DFT results

compound, space group, case, observed, method, remark, result
Ti2AlC, #194, interstitial H (H_i) diffusion, -, PBEsol on rescaled r²SCAN geometries, not checked against measurements, migration barrier for diffusion in three dimensions (without zero-point energy) 1.92 eV; migration barrier for diffusion in three dimensions (with zero-point energy from r2SCAN) 1.97 eV
"Cl2 on the clean, siloxane-closed (0001) surface of α-quartz SiO2", -, "molecular adsorbate, areal density 0.70 nm⁻²", -, r²SCAN+rVV10, -, shortest nonbonded distance from adsorbate Cl to surface O 3.39 Å; largest change in Cl-Cl bond length on adsorption -0.001 Å
"hydroxylated monoclinic ZrO2(-111), with 4.5 bridging OH per nm²", -, "tricarbonyl(trimethylenemethane)ruthenium adsorbed on a full inhibitor layer of acetylacetone (enol) (bound by Hacac + OH* → C5H7O2* + H2O; 3.0 per nm²), less one molecule per cell,, 1.33 nm² cell", -, optB88-vdW//r²SCAN+rVV10, not checked against measurements; the reference layer relaxed to a lower form, molecular adsorption energy (negative if bound) -0.76 eV
Si, -, "substitutional N dopant, q = +1", -, hybrid DFT (HSE06), -, on-site force constant of N (in any direction) 10.3 eV/Å²
Σ11 (113)[1-10] symmetric tilt grain boundary in bcc Nb, -, -, -, PBEsol + Landauer transport, the same calculation in r2SCAN missed its lab check, specific resistance 0.585 fΩ m²; mean electron reflection probability 52.9 %; Landauer conductance per area 0.9051 ×10¹⁵ S/m²
bare Ru(0001), -, "C atom (bonded to 3 H and C; C-C 1.52 Å; one of 2 alike) of intact adsorbed AlEt3, coverage 0.99 per nm²", -, r²SCAN on r²SCAN+rVV10 geometries, "partly dissociated, with a bond stretched by over 18%", "Bader charge of C (ground state) -0.01 e; Bader charge of C (with the core hole, counting its charge) -1.11 e; adsorbate's gain of Bader electrons with the core hole (which overstates the charge transfer) 0.54; range of the initial-state C 1s shifts over the like atoms (highest less lowest) 0.34 eV"
bare Mo(110), -, "MoCl5 adsorbed, 1.12 nm² cell", -, rev-vdW-DF2//r²SCAN+rVV10, "this method missed its lab check on desorption; a lower, reacted state exists; its electronic state is in doubt", molecular adsorption energy (negative if bound) -6.31 eV
chd adsorbed on Si-terminated hexagonal MoSi2(10-11), -, "chd: 1,3-cyclohexadiene", -, detailed balance with unit sticking on rev-vdW-DF2, this method missed its lab check on binding energies, log10 of the desorption rate constant in s⁻¹ (200 °C) 2.9; log10 of the desorption rate constant in s⁻¹ (300 °C) 5.5; log10 of the desorption rate constant in s⁻¹ (400 °C) 7.3
CH2C(C)OH* on Rh(211), -, -, -, rev-vdW-DF2, -, shortest bond from adsorbate C to surface Rh 1.99 Å; longest C-C bond length within the adsorbate 1.45 Å; longest C-H bond length within the adsorbate 1.10 Å; C-O bond length within the adsorbate 1.35 Å; O-H bond length within the adsorbate 0.99 Å
Al4Ca, I4/mmm, interstitial O, -, DFT (r2SCAN), -, relaxation volume (180-site supercell) 9.0 Å³; distance from the defect atom to the nearest Al atom 1.79 Å
4H-SiC, #186, "Ga on the Si site, 4H, hexagonal silicon site, -1 charge state, defect density 1e20 cm⁻³, electron-phonon scattering neglected, isotropic average", -, r²SCAN + T-matrix and Boltzmann transport, this method missed its lab check on dopants that give free carriers, lattice thermal conductivity at 300 K (with only the defect's mass change) 236 W/(m K)
rock-salt TaC, -, -, -, r²SCAN + Boltzmann transport, this method missed its lab check; the phonons aren't converged; the mean free path is too short for Boltzmann transport to be reliable, "electron mean free path at 295 K, as ρλ over the phonon-limited resistivity 3.33 nm; current-weighted electron mean free path at 295 K 3.50 nm"
the Σ37 (610)[001] symmetric tilt grain boundary in diamond-cubic Ge, -, -, -, hybrid DFT (HSE06), "from thin grains and few k-points, so it can be tenths of an eV off; may depend on the cell's size", computed band gap 0.96 eV; highest occupied level relative to the bulk valence band maximum -0.29 eV; lowest empty level relative to the bulk conduction band minimum -0.04 eV
a-InGaZnO4 (cooling rate 270 K/ps), -, "24 Ga atoms, pristine structure from quench run 3", -, LAK on r²SCAN geometries, such values missed their lab check; a learned potential made the glass, mean size of the quadrupole coupling C_Q of ⁷¹Ga (over all) 16.4 MHz; mean size of the quadrupole coupling C_Q of ⁷¹Ga (over the 18 bonded to 4 O) 16.5 MHz; mean size of the quadrupole coupling C_Q of ⁷¹Ga (over the 6 bonded to 5 O) 16.3 MHz
a free-standing (101) film of 2 cation layers cut from tetragonal (P42/nmc) HfO2, -, "indexed on a 3.6 × 3.6 × 5.2 Å cell, with 4 H2O taken up on each face per 45 Å² cell", -, one-shot HSE06 on r²SCAN+rVV10 orbitals and geometries, not checked against measurements, energy of the crystal that it was cut from relative to the bulk monoclinic (P21/c) phase 155.5 meV per cation
Mo2CoB2, #71, -, -, DFT (PBEsol), not checked against measurements, squared Drude plasma energy (along a) 16.7 eV²; squared Drude plasma energy (along b) 21.5 eV²; squared Drude plasma energy (along c) 13.4 eV²
amorphous Al2O3 with 7.2 OH per nm², -, "MoCl5 adsorbed on a full inhibitor layer of 1-octanethiol (bound by OctSH + OH* → C8H17S* + H2O; 4.5 per nm²), 1.11 nm² cell", -, transition-state theory on HSE06-D3(BJ)//r²SCAN+rVV10, not checked against measurements; its electronic state is in doubt; one patch of a glass that a learned potential made; the slab has a lower form; with estimated vibrations, log10 of the rate constant of molecular desorption in s⁻¹ (250 °C) 12.7
bond cleavage in CH2CH* yielding C2H2* and H* on the Mo/N-terminated (001) facet of β-phase Mo2N, -, -, -, rev-vdW-DF2, not checked against measurements, reaction energy (each species adsorbed separately) -0.04 eV
pristine TiN(100), -, "reaction Ru(dmbd)(CO)3 → Ru(dmbd)(CO)2* + CO* (Ru(dmbd)(CO)3 = tricarbonyl(2,3-dimethylbutadiene)ruthenium) at a full inhibitor layer of trimethoxy(propyl)silane (bound by Si(nPr)(OMe)3 → SiC5H13O2* + CH3O*; 1.7 per nm²), surface cell area 1.78 nm²", -, optB88-vdW//r²SCAN+rVV10, not checked against measurements; an unconfirmed saddle; its electronic state is in doubt, activation barrier (from the adsorbed state) 1.50 eV
the gas-phase dissociation InMe(NMe2)2⁻ → In(NMe2)2⁻ + CH3, -, -, -, ωB97M-V//ωB97X-D3(BJ), not checked against measurements, dissociation energy at 0 K 1.21 eV
ScRu2, P63/mmc, -, "a = 5.195, c = 8.525 Å (MgZn2 type (C14))", DFT (r2SCAN), -, lattice constant a 5.095 Å; lattice constant c 8.611 Å
a Si dangling bond (backed by three O) near the interface of SiO2 on Si(001), -, "3.1 Å into the amorphous SiO2 from interface 1, total charge 0, reaction: Si• + H2 → Si-H + H", -, DFT (r2SCAN), one path at one site in one model; an end point may not be fully relaxed; the same calculation in HSE06 missed its lab check, energy of the initial state relative to the neutral dangling bond alone and H2 in the gas -0.04 eV; energy of the transition state relative to the neutral dangling bond alone and H2 in the gas 0.42 eV; reaction energy from separated reactants to separated products 0.38 eV
Lu3Ir, #62, unit cell chosen so that c < a < b, -, DFT (r2SCAN), -, lattice constant a 7.081 Å; lattice constant b 8.821 Å; lattice constant c 6.281 Å
[Si(C6H4O2)2(OH)2]²⁻ dianion in the aqueous phase, -, "octahedral, singlet, ligand bound by 4 phenolic O; ligand, in any protonation state: catecholate", -, ωB97M-V/SMD//B3LYP-D4 with no outer waters, -, lowest Wiberg bond order from Si to the ligand's phenolic O 0.47; highest Wiberg bond order from Si to the ligand's phenolic O 0.48; Wiberg bond order from Si to hydroxide 0.58
a free-standing (100) film of 4 cation layers cut from polar orthorhombic (Pca21) Hf0.5Zr0.5O2, -, "polar axis c, Hf and Zr in alternate planes, with 2 × (O replaced by 2 F) on each face per 26 Å² cell", -, HSE06 on r²SCAN+rVV10 geometries, not checked against measurements, "surface energy (mean of both faces, relative to the crystal and free HF and H2O at 0 K) -1.09 J/m²; energy relative to the bulk monoclinic (P21/c) phase and free HF and H2O at 0 K -368.1 meV per cation; energy of the crystal that it was cut from relative to the bulk monoclinic (P21/c) phase 66.5 meV per cation; energy change from the bare film (per O replaced by 2 F, taking up HF and giving off H2O, negative if favorable) -1.990 eV; vacuum level at the polarization's positive face minus that at its negative face -0.06 eV; change in ionisation energy from the bare film (from the bulk band edge, mean of both faces) 1.74 eV"
gaseous Ta(NH2)⁺, -, "quartet, cation of: amidotantalum", -, ωB97X-D3(BJ), a ground state's spin is unsure, zero-point energy 0.652 eV
Cu2O(100) with 5.6 bridging OH per nm² (a model of copper's native oxide), -, "reaction Mo(CO)6 → Mo(CO)5* + CO, 1.43 nm² cell", -, r²SCAN+rVV10, this method missed its lab check on barriers, activation barrier (from the adsorbed state) 0.89 eV; transition-state energy (relative to the separated reactants) 0.33 eV
the gas-phase ion-pair formation e⁻ + SiH3CH2SiH2Me → SiH3CHSiH2CH3⁺ (rearranged) + H⁻ + e⁻, -, "parent molecule: 1,3-disilabutane", -, ωB97M-V//ωB97X-D3(BJ), not checked against measurements, thermochemical threshold energy at 0 K 9.33 eV